Computed values

compound, space group, case, method, remark, result
cubic LuF₃, Pm3̄m, "neutral Lu self-interstitial, 32-atom cell", HSE06 hybrid DFT, -, computed widest gap near the Fermi level 5.412 eV; computed gap between filled and empty levels 1.189 eV; net spin moment of the cell 1 μB
Ga8P7As, P1, "neutral Ga vacancy (site 5 of 8), 32-atom cell", HSE06 hybrid DFT, "doubtful: the moment doesn't fit the electron count, so bands are partly filled on this k-mesh", computed widest gap near the Fermi level 1.542 eV; computed gap between filled and empty levels 0.000 eV; net spin moment of the cell 0.746 μB; largest spin moment on one atom 0.386 μB
Sn4S3Se4Te, Pm, -, HSE06+D3(BJ), -, computed widest gap near the Fermi level 0.273 eV; computed gap between filled and empty levels 0.273 eV
MgGa2HfO6, R3, "neutral Cu interstitial, 40-atom cell", HSE06 hybrid DFT, -, computed widest gap near the Fermi level 2.780 eV; computed gap between filled and empty levels 0.000 eV
Mg2InAl3O8, C2/m, "neutral Al vacancy (6-fold site), 28-atom cell", B3PW91, -, computed widest gap near the Fermi level 3.596 eV; computed gap between filled and empty levels 0.000 eV; net spin moment of the cell 3 μB; largest spin moment on one atom 0.564 μB
monoclinic Al₆P₄AsSb, Pm, "Te substituting for P (site 4 of 4), 1 in 16", r2SCAN meta-GGA, -, computed widest gap near the Fermi level 0.853 eV; computed gap between filled and empty levels 0.000 eV
rhombohedral Ba₄IrO₆, R3̄c, "K substituting for Ba (8-fold site), 1 in 16", revPBE0, -, computed widest gap near the Fermi level 1.302 eV; computed gap between filled and empty levels 0.660 eV; net spin moment of the cell 5 μB; largest spin moment on one atom 0.806 μB
orthorhombic La₃BiO₇, Cmcm, "Lu substituting for La (7-fold site), 1 in 12", HSEsol, -, computed widest gap near the Fermi level 2.872 eV; computed gap between filled and empty levels 2.872 eV
trigonal Hg₂Zn₆S₅Se₃, P3m1, "Te substituting for S (site 4 of 5), 1 in 15", HSE06 hybrid DFT, -, computed widest gap near the Fermi level 0.910 eV; computed gap between filled and empty levels 0.910 eV
orthorhombic CdZn₂S₂Te, Imm2, "P substituting for Te, 1 in 5", HSE06 hybrid DFT, "doubtful: a hybrid seldom loses a moment, so this one has probably kept a false state from its start", computed widest gap near the Fermi level 1.164 eV; computed gap between filled and empty levels 0.000 eV; net spin moment of the cell 0.000 μB; largest spin moment on one atom 0.000 μB
monoclinic CdGa₄O₇, C2/c, "Hg substituting for Ga (site 2 of 2), 1 in 8", r2SCAN meta-GGA, -, computed widest gap near the Fermi level 1.640 eV; computed gap between filled and empty levels 0.479 eV
tetragonal In₆AlSb₇, I4̄m2, "neutral In-site vacancy (site 2 of 3), 28-atom cell", r2SCAN+D3(BJ), -, computed widest gap near the Fermi level 0.285 eV; computed gap between filled and empty levels 0.000 eV
monoclinic Nb₂Se₉, C2/c, "neutral Se-site vacancy (site 2 of 5), 44-atom cell", HSE06+D3(BJ), -, computed widest gap near the Fermi level 0.806 eV; computed gap between filled and empty levels 0.806 eV
triclinic AlSeO₄F, P1̄, -, DD-r2SCANH, -, computed widest gap near the Fermi level 8.511 eV; computed gap between filled and empty levels 8.511 eV
hexagonal NaZnP, P6₃/mmc, "neutral interstitial Kr, 24-atom cell", HSE06 hybrid DFT, -, computed widest gap near the Fermi level 1.724 eV; computed gap between filled and empty levels 1.724 eV
rhombohedral Na₂AgTlF₆, R3, "neutral Tl antisite on the Ag site, 40-atom cell", evGW@r2SCAN, -, computed widest gap near the Fermi level 6.038 eV; computed gap between filled and empty levels 6.038 eV